| Crystal | Symmetry | Functional | Result |
|---|---|---|---|
| BeIn$_{2}$Te$_{4}$ | I-4 | HSE06 | calculated least direct gap 1.76 eV |
| Y$_{2}$RhTa$_{3}$O$_{6}$F$_{12}$ | P-3 | HSE06 | calculated least direct gap 4.69 eV; calculated band gap with spin-orbit coupling 4.65 eV |
| Be$_{2}$WSiN$_{4}$ | R3m | HSE06 | calculated least direct gap 2.94 eV; calculated band gap with spin-orbit coupling 1.47 eV |
| KTlF$_{2}$ | P4/nmm | HSE06 | calculated least direct gap 3.98 eV |
| Sr$_{2}$RhMoO$_{6}$ | I4/m | r²SCAN+U | calculated least direct gap 0.90 eV |
| GeSiAs | R-3m | HSE06 | calculated least direct gap 0.62 eV |
| PbPt$_{2}$GaAl$_{3}$O$_{11}$ | P6$_{3}$mc | HSE06 | calculated least direct gap 2.39 eV |
| HgGe$_{2}$Si$_{2}$O$_{7}$ | P-1 | HSE06 | calculated least direct gap 4.48 eV; calculated band gap with spin-orbit coupling 4.30 eV; density 4.08 g/cm³; energy above competing phases 63 meV/atom |